{"formula": "Cd4Te3Se", "sg": "P-43m", "xc": "DFT-PBE", "compression modulus [GPa]": 38}
{"formula": "SnGeSTe", "sg": "R3m", "xc": "PET-OMat-S (machine-learned potential)", "compression modulus [GPa]": 30}
{"formula": "FeCoNiPt", "sg": "Imm2", "xc": "EAM (force field)", "compression modulus [GPa]": 179}
{"formula": "Li2AlGaTe4", "sg": "I-4", "xc": "DFT-PBEsol", "compression modulus [GPa]": 30}
{"formula": "Mn4SbAs3", "sg": "P-6m2", "xc": "PET-OMat-S (machine-learned potential)", "compression modulus [GPa]": 51}
{"formula": "Mg3ZnO4", "sg": "Pm-3m", "xc": "DFT-PBE", "compression modulus [GPa]": 156}
{"formula": "B4AlAs5", "sg": "Imm2", "xc": "PET-OMAD-S (machine-learned potential)", "compression modulus [GPa]": 114}
{"formula": "Cu2InAlO4", "sg": "C2/m", "xc": "SevenNet-l3i5 (machine-learned potential)", "compression modulus [GPa]": 148}
{"formula": "HfZrGeSiO8", "sg": "I-4", "xc": "MACE-MPA-0 (machine-learned potential)", "compression modulus [GPa]": 216}
{"formula": "In2GaAsSb2", "sg": "P3m1", "xc": "DFT-PBEsol", "compression modulus [GPa]": 49}
{"formula": "Pb6SnS7", "sg": "R-3m", "xc": "PET-MAD-S 1.6 (machine-learned potential)", "compression modulus [GPa]": 56}
{"formula": "zinc-blende GeC", "sg": "F-43m", "xc": "DFT-PBE", "compression modulus [GPa]": 177}
{"formula": "Nb2VSn", "sg": "Ama2", "xc": "PET-MAD-S 1.6 (machine-learned potential)", "compression modulus [GPa]": 141}
{"formula": "In4Ga2AsP2Sb3", "sg": "P1", "xc": "PET-MAD-S 1.6 (machine-learned potential)", "compression modulus [GPa]": 53}
{"formula": "SiGe3C4", "sg": "P-43m", "xc": "CHGNet 0.3.0 (machine-learned potential)", "compression modulus [GPa]": 297}
{"formula": "Zr2AuSe4", "sg": "Fd-3m", "xc": "MACE-MPA-0 (machine-learned potential)", "compression modulus [GPa]": 72}
{"formula": "Sc2InAl3N6", "sg": "P31m", "xc": "PET-OMat-S (machine-learned potential)", "compression modulus [GPa]": 152}
{"formula": "Ag2CuAl", "sg": "P3m1", "xc": "EAM (force field)", "compression modulus [GPa]": 107}
{"formula": "SnZnSe2", "sg": "R3m", "xc": "PET-OMat-S+D3(BJ) (machine-learned potential)", "compression modulus [GPa]": 28}
{"formula": "Hg3ZnSeSTe2", "sg": "Cm", "xc": "DFT-PBEsol", "compression modulus [GPa]": 49}
{"formula": "Zn4TeS2Se", "sg": "Pm", "xc": "PET-OMAD-S (machine-learned potential)", "compression modulus [GPa]": 63}
{"formula": "BiSbSeTe2", "sg": "R3m", "xc": "SevenNet-l3i5+D3(BJ) (machine-learned potential)", "compression modulus [GPa]": 35}
{"formula": "Li2TaNbO6", "sg": "R3", "xc": "DFT-PBEsol", "compression modulus [GPa]": 89}
{"formula": "CuAu-ordered InGaP2", "sg": "P-4m2", "xc": "GFN1-xTB (tight binding)", "compression modulus [GPa]": 73}
{"formula": "Li4AlGa3O8", "sg": "C2", "xc": "MACE-MPA-0 (machine-learned potential)", "compression modulus [GPa]": 87}
{"formula": "AuCu2AsSe3S", "sg": "Cm", "xc": "PET-OMat-S (machine-learned potential)", "compression modulus [GPa]": 60}
{"formula": "SiTeS", "sg": "I212121", "xc": "SevenNet-l3i5 (machine-learned potential)", "compression modulus [GPa]": 18}
{"formula": "RbAsO3", "sg": "Pm-3m", "xc": "DFT-PBEsol", "compression modulus [GPa]": 119}
{"formula": "Li3Ag3Sn2", "sg": "Pmmm", "xc": "PET-OMAD-S (machine-learned potential)", "compression modulus [GPa]": 43}
{"formula": "bct Si", "sg": "I4/mmm", "xc": "r²SCAN+rVV10", "compression modulus [GPa]": 90, "observed": "Si (Fd-3m): bulk modulus = 97.8 GPa"}
{"formula": "Mn3Co3AsP2", "sg": "P-62m", "xc": "MACE-MPA-0 (machine-learned potential)", "compression modulus [GPa]": 130}
{"formula": "InAlO3", "sg": "R3c", "xc": "DFT-PBEsol", "compression modulus [GPa]": 181}